First-principles data

Na4CuO3 (Cc, No. 9); Boltzmann equation in the hybrid HSE06; relative coherence contribution to the lattice thermal conductivity at room temperature (BTE, HSE06): 46.74 %; mean relative phonon linewidth at room temperature (BTE, HSE06): 6.70 %
Ga2Si2O7 (P21/c); Boltzmann equation in the hybrid HSE06; relative coherence contribution to the lattice thermal conductivity at room temperature (BTE, HSE06): 3.61 %; highest-to-lowest directional ratio of lattice thermal conductivity κl at room temperature obtained by solving the BTE with HSE06: 1.29; κL along the lowest-κ direction at room temperature (HSE06, BTE): 8.59 W/(m K); mean relative phonon linewidth at room temperature (BTE, HSE06): 1.52 %; mean phonon thermal conductivity at room temperature from Boltzmann transport with the HSE06 hybrid functional: 10.10 W/(m K); average lattice thermal conductivity at room temperature for a grain size of 20 nm (HSE06): 3.22 W/(m K)
CuZn2GaTe4 (I-42m, No. 121); Boltzmann equation in the hybrid HSE06; relative coherence contribution to the lattice thermal conductivity at room temperature (BTE, HSE06): 1.27 %; highest-to-lowest directional ratio of lattice thermal conductivity κl at room temperature obtained by solving the BTE with HSE06: 1.04; κL along the lowest-κ direction at room temperature (HSE06, BTE): 10.51 W/(m K); mean relative phonon linewidth at room temperature (BTE, HSE06): 1.07 %; mean phonon thermal conductivity at room temperature from Boltzmann transport with the HSE06 hybrid functional: 10.67 W/(m K); average lattice thermal conductivity at room temperature for a grain size of 20 nm (HSE06): 2.2 W/(m K)
Y3InN2 (P6_3/mmc, No. 194); Boltzmann equation in the hybrid HSE06; relative coherence contribution to the lattice thermal conductivity at room temperature (BTE, HSE06): 1.82 %; mean relative phonon linewidth at room temperature (HSE06): 1.5 %